Task: estimate the r2SCAN meta-GGA result for a (110)-oriented surface of orthorhombic Sr2CdPAs in Cmc21, No. 36 (12.6 Å thick film).
Answer: surface energy γ 0.95 J/m2